Computed values

When Nb4PS4 (110) (I4/mcm, no. 140) is calculated with r2SCAN, the surface energy is 0.01 J/m². When Zn2HgSi3As6 (100) (Fdd2, no. 43) is calculated with r2SCAN, the surface energy is 0.66 J/m².